1. a-InGaZnO4, In atom (bonded to 6 O; 3.94 Å from the defect) at interstitial H (charge -1; as H on metal; nearest metals Zn at 1.6 Å, Zn at 1.8 Å, In at 2.7 Å, In at 2.7 Å and Zn at 3.2 Å): LAK on r2SCAN geometries (remark: such values missed their lab check, which had only other elements; a learned potential made the glass; usually not the lowest form at this charge; includes a lasting rearrangement of the glass) ¹¹⁵In quadrupolar coupling constant C_Q -113 MHz
2. a-SiO2 with OH coverage of 4.1 nm⁻², Si atom (in C2H7NSi; bonded to H and N, and to 2 O of the surface) of the adsorbed product of the step O-H* + O-SiH(NMe2)2* → (O)2SiH(NMe2)* + HNMe2 (earlier: SiH(NMe2)3 binds at O-H and loses NMe2 as HNMe2), coverage 0.69 per nm²: r2SCAN ΔSCF on r2SCAN+rVV10 geometries (remark: its lab check passed, but had no case like this; one small patch, and a learned potential made the glass; the surface is metastable, as it has a lower form; the product may have lower forms) Si 2p3/2 BE (vs. E_vac of the adsorbate-free surface, one-point calibration to experiment) 107.79 eV, Si 2p3/2 CLS relative to the substrate component -1.07 eV, ΔBE_initial(Si 2p3/2) vs. substrate peak -0.98 eV, final-state contribution to the Si 2p3/2 core-level shift relative to the substrate peak -0.09 eV
3. reaction Ru(EtCp)* → Ru* + (EtCp)* on Ru(10-11): harmonic transition-state theory on optB88-vdW//rev-vdW-DF2 (remark: the same calculation in rev-vdW-DF2 missed its lab check on barriers; an earlier saddle may be higher; only an estimate, as no saddle converged) log10(k1/s⁻¹), forward step, T = 200 °C 1.1, log10(k1/s⁻¹), forward step, T = 300 °C 3.2, log10(k1/s⁻¹), forward step, T = 400 °C 4.6, base-10 logarithm of the per-site reverse rate constant in s⁻¹ at 300 °C and unit coverages 3.8
4. reaction Mo((CH3)3CN)2Cl2* + Si* → Mo((CH3)3CN)2Cl* + SiCl* on Mo(110): r2SCAN+rVV10//rev-vdW-DF2 (remark: this method puts whole depositions too far uphill) reaction energy with each species adsorbed separately 0.72 eV
5. bare CoSi2(111), ending in a Si-Co-Si trilayer, surface Si atom (bonded to 3 Co and 3 Si, and to O of the adsorbate; 0.1 Å below the adsorbate-free surface's top heavy atom) beside reacted CF3COOH (split into OH (on Co and Si) and C2F3O (on Co and Si)), coverage 0.91 per nm²: r2SCAN+rVV10 (remark: other products may be lower) shortest Si-Co bond distance 2.23 Å, longest Si–Co bond 2.35 Å, shortest Si–Si bond length 2.53 Å, longest Si–Si bond length 2.61 Å, interatomic distance of the Si-O bond (substrate to adsorbate) 1.77 Å
6. hydroxylated monoclinic HfO2(-111), with 2.3 terminal OH and 2.3 bridging OH per nm², band of the umbrella of CH3 bonded to Si (3 modes per cell) at the reacting site after the step O-H* + SiMe3Cl → O-SiMe3* + HCl, 1.3 nm² cell: rev-vdW-DF2 (remark: such values missed their lab check in r2SCAN+rVV10; the product may have lower forms) ω_harm (intensity-weighted mean) 1227 cm⁻¹
7. aqueous-phase Si–O bond scission in the SiO2 cluster model Si(OH)2F-OSiH3 by HF in the presence of acetic acid, 3 further explicit waters, etchant at 1 mol/L, its parts already together, associative path: r2SCAN-D4/SMD//B3LYP-D4 (remark: this method missed its lab check; the change with temperature is unreliable) common logarithm of the transition-state theory (TST) rate per bond per second with 1 molar pre-associated etchant at 80 °C 6.3
8. diamond cubic silicon (Fd-3m), Bi_Si center, charge +1, no free-carrier scattering, 1e20 defects/cm³: PBEsol (partly with r2SCAN force constants) + T-matrix and Boltzmann transport (remark: the same calculation in r2SCAN missed its lab check on dopants that give free carriers; from a small supercell, whose images affect the defect strongly) lattice contribution to the thermal conductivity at 200 K 66.4 W m-1 K-1, lattice contribution to the thermal conductivity at 400 K 41.1 W m-1 K-1, lattice contribution to the thermal conductivity at 600 K 29.9 W m-1 K-1
9. [CrO2Cl2(H2O)2] dissolved in water, distorted octahedral, singlet: ωB97M-V/SMD//B3LYP-D4 with no outer waters Cr-Cl bond order (Wiberg) 0.62, Cr–O(oxo) WBI 1.95, Cr–O(water) Wiberg bond order 0.17